DFT results

[r2SCAN+rVV10] clean (111) surface of iridium, surface Ir atom (bonded to 9 Ir, and to Cl of the adsorbate; level with the adsorbate-free surface's top heavy atom; one of 4 alike) beside reacted SiCl4 (split into Cl3Si (on Ir) and Cl (on Ir)), coverage 0.98 per nm² (remark: other products may be lower): Ir-Ir bond length (min) = 2.63 Å, largest bonded Ir–Ir distance = 2.79 Å, iridium–chlorine bond distance to the adsorbate = 2.49 Å